Calculations on Mn3Ru3Ge2 (space group Amm2) with PBEsol (remark: doubtful: it includes the strain energy of another functional's geometry) yield an E_form of -0.01 eV/atom.
Calculations on Sn2Ti2S7Se (space group P3m1, #156) with PBE+D3(BJ) yield an E_form of -0.90 eV/atom.
With PBE+U, we obtain for Cs4Mn3NiF12 (space group R-3m, #166) an E_form of -2.92 eV/atom.
Calculations on TiCoRu3Si10 (space group R3m, #160) with AM05 (remark: doubtful: it includes the strain energy of another functional's geometry) yield an E_form of -0.41 eV/atom.
Calculations on ZrSSe (space group I212121) with MACE-MPA-0 (machine-learned potential) yield an E_form of -1.13 eV/atom.
With MACE-MPA-0 (machine-learned potential), we obtain for InPO3 (space group R3m) (remark: doubtful: it includes the strain energy of another functional's geometry) an E_form of -1.61 eV/atom.
Calculations on YN (yttrium nitride) (space group P63/mmc, #194) (started as P63/mmc) with PBE yield an E_form of -1.65 eV/atom. When YN (Fm-3m) is measured, the formation enthalpy is -301 kJ/mol (298 K).
With PBE, we obtain for Ca2ZrTiO6 (space group Amm2) an E_form of -3.16 eV/atom.
With optB86b-vdW, we obtain for Ti4GaAl3 (space group Pmmm) (remark: doubtful: it includes the strain energy of another functional's geometry) an E_form of -0.44 eV/atom.
Calculations on EuSiN2 (space group P3m1, #156) with SevenNet-l3i5 (machine-learned potential) yield an E_form of -0.68 eV/atom.
With PBE, we obtain for Ba2BiTaO6 (space group Pmm2, #25) (remark: doubtful: it includes the strain energy of another functional's geometry) an E_form of -2.46 eV/atom.
Calculations on GeSi5N8 (space group F-43m, #216) with MACE-MPA-0 (machine-learned potential) yield an E_form of -0.88 eV/atom.
With LAK, we obtain for Sr2RhO4 (distrontium rhodate) (space group I4/mmm, #139) (remark: doubtful: it includes the strain energy of another functional's geometry) an E_form of -2.29 eV/atom.
With PBE, we obtain for CdInAlO4 (space group R3m, #160) an E_form of -1.87 eV/atom.
With r2SCAN+D3(BJ)-ATM, we obtain for TaC (space group P63/mmc) an E_form of -0.58 eV/atom. In experiments on TaC (phase not stated), the formation enthalpy is -144.1 kJ/mol (single crystal, 298.15 K, extrapolated to x = 1 from TaC_x data, oxygen bomb calorimetry).
With r2SCAN+rVV10, we obtain for GeBi2S2Te2 (space group R3m, #160) (remark: doubtful: it includes the strain energy of another functional's geometry) an E_form of -0.22 eV/atom.
Calculations on NbNiSi2 (space group I-4m2, #119) with PBEsol yield an E_form of -0.48 eV/atom.
Calculations on NbNiAl2 (space group I-4m2, #119) with PBEsol yield an E_form of -0.27 eV/atom.
With MACE-MPA-0 (machine-learned potential), we obtain for K3ScCl6 (space group Fm-3m, #225) an E_form of -2.13 eV/atom.
With PBE, we obtain for Pt3Se4Te2 (space group P-3m1, #164) (P-3m1 order with 67% unlike pairs) (remark: doubtful: it includes the strain energy of another functional's geometry) an E_form of -0.35 eV/atom.
With RPBE, we obtain for NaCuSn (space group P63/mmc, #194) (remark: doubtful: it includes the strain energy of another functional's geometry) an E_form of 0.00 eV/atom.
With r2SCAN, we obtain for W3O5Se4 (space group Amm2) (remark: doubtful: it includes the strain energy of another functional's geometry) an E_form of -1.11 eV/atom.
With PBEsol, we obtain for CrNbN2 (space group R-3m) an E_form of -0.83 eV/atom.
With PBEsol, we obtain for Na2Ge2Cl3Br3 (space group P-4m2, #115) an E_form of -1.04 eV/atom.
With PBEsol, we obtain for Ge3Sn3N8 (space group Pm, #6) an E_form of 0.08 eV/atom.
With RPBE, we obtain for WC-type niobium nitride an E_form of -0.99 eV/atom. In the lab, NbN (hexagonal) shows a formation enthalpy of -55.9 kcal/mol, or -1.21 eV/atom (298 K).
Calculations on NbRe3 (space group Cmmm, #65) with WC yield an E_form of 0.09 eV/atom.
With PBE+D3, we obtain for In6AlSb7 (space group Cm, #8) (remark: doubtful: it includes the strain energy of another functional's geometry) an E_form of -0.13 eV/atom.
Calculations on Li2MgMn3O8 (space group R-3m) with PBE yield an E_form of -2.02 eV/atom.
With r2SCAN+SOC, we obtain for Y2Ge2Te5 (space group P-3m1, #164) (remark: doubtful: it includes the strain energy of another functional's geometry) an E_form of -0.87 eV/atom.
Calculations on Al5BN6 (space group R3, #146) with MACE-MPA-0 (machine-learned potential) yield an E_form of -1.28 eV/atom.
Calculations on Na2Gd2Ti3O10 (space group I4/mmm) with PBE+U yield an E_form of -3.34 eV/atom.